Calculated properties

Task: estimate the r2SCAN meta-GGA result for SnGe$_{4}$Si in Imm2 (at p = 3 GPa).
Answer: lowest optical phonon at the zone centre (negative if imaginary) 63.12 cm⁻¹

Q: What does DFT (PBEsol) give for Mg$_{2}$Cd$_{5}$Te$_{7}$ in Imm2?
A: The bulk modulus is 40 GPa.

Q: What does r2SCAN meta-GGA give for Ga$_{7}$As$_{4}$Sb$_{3}$ in R3m (at p = 4 GPa)?
A: The lattice constant a is 4.075 Å, the lattice constant c is 69.95 Å, the density is 5.711 g/cm³, the mean distance to the nearest neighbour is 2.452 Å, the shortest distance from As to its first shell of neighbours is 2.409 Å and the longest distance from As to its first shell of neighbours is 2.468 Å.

Task: estimate the DFT (PBEsol) result for Sr$_{3}$CaRh$_{6}$Zn$_{2}$ in R3m.
Answer: longitudinal speed of sound in a polycrystal 4.454 km/s, transverse speed of sound in a polycrystal 2.185 km/s and elastic Debye temperature 277.5 K